A neutral O vacancy (V_O) in Nd₂Ir₂O₇ pyrochlore (O-rich growth conditions) was studied in GGA-PBEsol, where its ΔEf equals 4.00 eV. Within r2SCAN meta-GGA, MoZn₄In₇Sn₄P₁₅Cl (P1) (element: Sn) is found to have a site-to-site spread in ¹¹⁹Sn isomer shift (δ_max − δ_min) of 0.53 mm/s and a ¹¹⁹Sn QS of 1.59 mm/s. The (100) facet of kyawthuite (BiSbO₄) (same orientation, cut at a different position) was studied in r2SCAN meta-GGA (remark: may be polar), where its γ_surf equals 1.69 J/m². A dilute O solute in ScHfN₂ (R3̄m) was studied in r2SCAN meta-GGA, where its solution energy of O on the N site equals -5.13 eV, its heat of solution of oxygen on the nitrogen sublattice at the solubility limit equals 0.66 eV and its ΔV per O-for-N substitution equals -0.2 Å³. Within r2SCAN meta-GGA, Mn₃Al₄ (Immm) is found to have an incompressibility of 73 GPa. Within r2SCAN meta-GGA, Cu₂In₃Sn (Fmm2) is found to have a net magnetic moment μ of 0.00 μB/atom. Within r2SCAN meta-GGA, the (110) facet of Sc₃Co₂C₃ (I4/mmm) (slab: large) is found to have a r2SCAN Ead(H₂O) of -0.99 eV, a r2SCAN Ead(NH₃) of -1.00 eV and a r2SCAN adsorption energy difference (H₂O minus NH₃) of 0.010 eV. Within r2SCAN meta-GGA, Co4NiGe (C2/m) is found to have a formation energy from the elements of 0.00 eV atom⁻¹. GeSi11C12 (P31m) was studied in r2SCAN+rVV10, where its net magnetic moment μ equals 0.00 μB/atom. Within HSE06 hybrid DFT, RbGaH₃ (P1̄) is found to have a calculated energy gap of 4.25 eV. NiTcAsO₇ (P3̄) (start: HSE06) was studied in DFT (HSE06), where its HSE06 starting-point band gap for G0W0 equals 4.23 eV. K₄MgO₃ (Cc) was studied in r2SCAN+rVV10, where its mass density equals 2.27 g/cm^3, its formation energy with respect to competing phases equals 151 meV per atom and its cohesive energy equals 3.29 eV atom⁻¹. Within r2SCAN+U, the (001) facet of crednerite (CuMnO₂) (on: cation) is found to have an E_ads(H₂O) on a metal or metalloid ion of -1.86 eV, an E_ads(NH₃) on a metal or metalloid ion of -1.46 eV and an E_ads(H₂O) − E_ads(NH₃) on a metal or metalloid ion of -0.40 eV. Within r2SCAN+rVV10, Sb8O9 (C2) (no spin) is found to have a V/N of 19.5 Å^3/atom. In the lab, Cu2O (Cu2O type, Pn-3m) shows a shear modulus of 10.35 GPa (Hill average from single-crystal elastic constants, ultrasonic pulse). In the lab, Cu2O (cuprite, Pn-3m) shows a Young's modulus of 30.12 GPa. Cu₂O (C2/m) was studied in r2SCAN+U+rVV10, where its modulus of rigidity (G) equals 4 GPa and its Young modulus equals 12 GPa. Within r2SCAN meta-GGA, Ba₂Y₂Sc₆In₂Al₂O₃ (I4/mmm) is found to have an E_surf for the lowest-energy termination of the most easily formed face of 0.24 J/m² and a work function of the most stable termination of the lowest-energy surface of 1.70 eV.